Calculated properties

When CH3N(CH)CH2* → CH3N(CH)CH* + H* on Mo(110) is calculated with RPBE//rev-vdW-DF2, the transition-state energy relative to the adsorbed reactant is 0.53 eV.